Calculated properties

Pd impurity at the Σ9 (221)[1-10] symmetric tilt grain boundary in face-centered cubic Cu, one segregated atom for every 0.77 nm² of boundary by RPBE (remark: the same calculation in r2SCAN missed its lab check) → min E_seg vs. substitutional solute in bulk Cu (E_seg < 0: segregation favored) -0.07 eV